1. xenotime terbium phosphate (100)/zircon-type zirconium silicate (100) heterojunction: r²SCAN+rVV10 with HSE06 band edges (remark: 4f levels left out) valence offset (film less substrate) -0.000916 eV, conduction offset (film less substrate) 1.42 eV
2. Pm-3m CsAu(110) on Fm-3m Mg2Sn(110), fit 2: r²SCAN+rVV10 with HSE06 band edges valence offset (film less substrate) -1.51 eV, conduction offset (film less substrate) -0.480 eV
3. full-Heusler TiFe₂Si: r2SCAN formation energy -0.53 eV per atom
4. Fm-3m Fe3Al(111) on P-3m1 PtS2(0001): r²SCAN+rVV10 with HSE06 band edges (remark: this method failed a lab check: a barrier's change between two metals on one substrate) electron barrier 0.946 eV, hole barrier 0.254 eV
5. hexagonal molybdenum mononitride (10-10)/tetragonal Ba₂ZnN₂(001) junction: r²SCAN+rVV10 (remark: this method failed a lab check: work of separation) work of separation 1.60 J/m²
6. junction between SiGe (59.375% Ge) and silicon, coherently strained to (110)-oriented Si: HSE06 + SOC electron barrier from the first layer into the second -0.136 eV, hole barrier from the first layer into the second 0.643 eV, calculated first layer's gap 0.616 eV, calculated second layer's gap 1.12 eV
7. hexagonal molybdenum diselenide (0001)/hexagonal boron nitride (0001) junction, coincidence cell 2: r²SCAN+rVV10 work of separation 0.353 J/m², shortest distance across 3.46 Å, interface dipole 0.234 eV
8. bismuth/germanium(111) Schottky junction: r2SCAN interface energy 0.362 J/m²
9. R-3m Sb2Te3(0001) on Fdd2 Sr3As4(010): r²SCAN+rVV10 with HSE06 band edges valence offset (film less substrate) 0.0926 eV, conduction offset (film less substrate) -0.826 eV
10. rhombohedral strontium cyanamide (01-12)/cubic germanium(110) heterojunction: r²SCAN+rVV10 with HSE06 band edges valence offset (film less substrate) -3.29 eV, conduction offset (film less substrate) 0.442 eV
11. chalcopyrite-type CuPN₂(101)/tetragonal magnesium fluoride (100) junction: r²SCAN+rVV10 work of separation 0.776 J/m², shortest distance across 1.93 Å, interface dipole -0.590 eV
12. orthorhombic Fe₃Al₂Si₄(001)/hexagonal tungsten carbide (10-11) junction: r²SCAN+rVV10 work of separation 4.29 J/m², shortest distance across 1.94 Å, contact potential -0.182 eV